When cubic YbCoH3 in Pm-3m, #221 is calculated with r2SCAN, the density-of-states mass of conduction electrons is 5.2 m_e, the effective density of states for electrons at T = 300 K is 3e+20 cm^-3, the gap to the next-higher conduction band in the same spin channel is 0.82 eV, the hole effective mass is 46 m_e and the valence-band separation E_v1 − E_v2 within the VBM spin channel is 0.00 eV.
When tetragonal SrCaMnNbO6 in I-4m2, #119 is calculated with r²SCAN+U, the density-of-states mass of conduction electrons is 2.2 m_e, the effective density of states for electrons at T = 300 K is 8.2e+19 cm^-3, the gap to the next-higher conduction band in the same spin channel is 0.67 eV, the hole effective mass is 0.71 m_e, the m*_DOS,h is 1.6 m_e and the valence band effective density of states N_v at 300 K is 5.2e+19 cm^-3.
When orthorhombic NiSeO4 in Cmcm, #63 is calculated with r²SCAN+U, the density-of-states mass of conduction electrons is 0.47 m_e, the effective density of states for electrons at T = 300 K is 8.1e+18 cm^-3, the gap to the next-higher conduction band in the same spin channel is 0.81 eV, the hole effective mass is 2.2 m_e, the m*_DOS,h is 2.6 m_e and the valence band effective density of states N_v at 300 K is 1.1e+20 cm^-3.
When trigonal KNaCu2Se2 in P-3m1, #164 is calculated with r2SCAN, the density-of-states mass of conduction electrons is 0.15 m_e, the effective density of states for electrons at T = 300 K is 1.4e+18 cm^-3, the energy separation between the two lowest conduction bands is 0.89 eV, the hole effective mass is 0.49 m_e, the m*_DOS,h is 1.4 m_e and the valence band effective density of states N_v at 300 K is 4.1e+19 cm^-3.
We ran r2SCAN on tetragonal NaZn(OH)3 in P42bc, #106 and found that its density-of-states mass of conduction electrons is 0.45 m_e, its effective density of states for electrons at T = 300 K is 7.5e+18 cm^-3, its energy separation between the two lowest conduction bands is 1.38 eV, its hole effective mass is 30 m_e, its m*_DOS,h is 23 m_e and its valence band effective density of states N_v at 300 K is 2.7e+21 cm^-3.
When cubic MgTiF6 in Fm-3m, #225 is calculated with r2SCAN, the density-of-states mass of conduction electrons is 29 m_e, the effective density of states for electrons at T = 300 K is 3.9e+21 cm^-3, the energy separation between the two lowest conduction bands is 0.00 eV, the hole effective mass is 3.8 m_e, the m*_DOS,h is 17 m_e and the valence band effective density of states N_v at 300 K is 1.8e+21 cm^-3.
When orthorhombic BaPuO4 in Pbcm, #57 is calculated with r2SCAN, the density-of-states mass of conduction electrons is 7.1 m_e, the effective density of states for electrons at T = 300 K is 4.8e+20 cm^-3, the gap to the next-higher conduction band in the same spin channel is 0.00 eV, the spin splitting between the conduction band edges is 0.77 eV, the hole effective mass is 11 m_e and the m*_DOS,h is 11 m_e.
When Ca3Fe4P4 in I-43m is calculated with r2SCAN, the density-of-states mass of conduction electrons is 2.6 m_e, the effective density of states for electrons at T = 300 K is 1e+20 cm^-3, the gap to the next-higher conduction band in the same spin channel is 0.10 eV, the hole effective mass is 7.6 m_e, the m*_DOS,h is 15 m_e and the valence band effective density of states N_v at 300 K is 1.5e+21 cm^-3.
We ran r2SCAN on rhombohedral Rb2U3RuO12 in R-3m, #166 and found that its density-of-states mass of conduction electrons is 7.1 m_e, its effective density of states for electrons at T = 300 K is 4.7e+20 cm^-3, its gap to the next-higher conduction band in the same spin channel is 0.01 eV, its hole effective mass is 4.0 m_e, its m*_DOS,h is 7.0 m_e and its valence band effective density of states N_v at 300 K is 4.6e+20 cm^-3.
When triclinic FeAl2(PO4)3 in P1, #1 is calculated with r²SCAN+U, the density-of-states mass of conduction electrons is 30 m_e, the effective density of states for electrons at T = 300 K is 4.2e+21 cm^-3, the gap to the next-higher conduction band in the same spin channel is 0.00 eV, the hole effective mass is 29 m_e, the m*_DOS,h is 11 m_e and the valence band effective density of states N_v at 300 K is 8.9e+20 cm^-3.
We ran r2SCAN on orthorhombic Rb2KHgF5 in Immm, #71 and found that its density-of-states mass of conduction electrons is 0.68 m_e, its effective density of states for electrons at T = 300 K is 1.4e+19 cm^-3, its energy separation between the two lowest conduction bands is 2.83 eV, its hole effective mass is 1.7 m_e, its m*_DOS,h is 6.2 m_e and its valence band effective density of states N_v at 300 K is 3.9e+20 cm^-3.
We ran r²SCAN+rVV10 on FrLuMnSe3 in Cmcm and found that its density-of-states mass of conduction electrons is 5.0 m_e, its effective density of states for electrons at T = 300 K is 2.8e+20 cm^-3, its gap to the next-higher conduction band in the same spin channel is 0.01 eV, its hole effective mass is 3.6 m_e, its m*_DOS,h is 6.1 m_e and its valence band effective density of states N_v at 300 K is 3.8e+20 cm^-3.
When tetragonal Cs2AmO4 in I4/mmm, #139 is calculated with r2SCAN, the density-of-states mass of conduction electrons is 8.6 m_e, the effective density of states for electrons at T = 300 K is 6.4e+20 cm^-3, the gap to the next-higher conduction band in the same spin channel is 0.20 eV, the hole effective mass is 4.9 m_e, the m*_DOS,h is 7.0 m_e and the valence band effective density of states N_v at 300 K is 4.6e+20 cm^-3.
We ran r2SCAN on orthorhombic CsPO3 in Pnma, #62 and found that its density-of-states mass of conduction electrons is 0.48 m_e, its effective density of states for electrons at T = 300 K is 8.4e+18 cm^-3, its energy separation between the two lowest conduction bands is 0.97 eV, its hole effective mass is 7.8 m_e, its m*_DOS,h is 9.4 m_e and its valence band effective density of states N_v at 300 K is 7.2e+20 cm^-3.
We ran r²SCAN+U+rVV10 on triclinic Tl2PbVCl6 in P-1, #2 and found that its density-of-states mass of conduction electrons is 1.9 m_e, its effective density of states for electrons at T = 300 K is 6.4e+19 cm^-3, its gap to the next-higher conduction band in the same spin channel is 0.00 eV, its hole effective mass is 11 m_e, its m*_DOS,h is 11 m_e and its valence band effective density of states N_v at 300 K is 9.2e+20 cm^-3.
When tetragonal Cs4RhO4 in I4/m, #87 is calculated with r²SCAN+rVV10, the density-of-states mass of conduction electrons is 12 m_e, the effective density of states for electrons at T = 300 K is 1e+21 cm^-3, the gap to the next-higher conduction band in the same spin channel is 0.00 eV, the hole effective mass is 20 m_e, the m*_DOS,h is 10 m_e and the valence band effective density of states N_v at 300 K is 8.4e+20 cm^-3.